| Formula | Case | Functional | Remark | Result |
|---|---|---|---|---|
| Si vacancy with added 4 H near the interface of SiO2 on the polar faces of 4H-SiC | 0.7 Å into the 4H-SiC from interface 1, the Si face, (0001), of 4H-SiC against SiO2 | HSE06 hybrid DFT | one site in one model; the defect moves or rebonds away from this site; includes a wider rearrangement of the stack; its depth differs with its charge; not checked against measurements | −ΔE for the capture of 4 free H atoms, with q = +1 before and after capture 9.95 eV |
| Si vacancy with added 4 H near the interface of pseudomorphic Si0.75Ge0.25 on Si(001) | 3.4 Å into the Si0.75Ge0.25 from interface 1 | HISS | one site in one model; a nearby site is lower; a lower state of another sort isn't counted; not checked against measurements | −ΔE for the capture of 4 free H atoms, with q = 0 before and after capture 12.65 eV; binding energy w.r.t. 4 gas-phase H atoms (positive when bound), mid-gap Fermi level of Si0.75Ge0.25 12.65 eV |